Simulation summary

- As2O5 (arsenic pentoxide) (space group No. 15): r²SCAN+rVV10 density 4.81 g/cm³, energy above competing phases 24 meV/atom, cohesive energy 4.15 eV/atom; vs measured: As2O5 (P212121): cohesive energy 4.32 eV per atom; As2O5 (phase not stated): density 4.32 g/cm³ (amorphous powder)
- SrSc2Te4 (space group No. 62): r²SCAN+rVV10 density 5.32 g/cm³, energy above competing phases -7 meV/atom, cohesive energy 4.53 eV/atom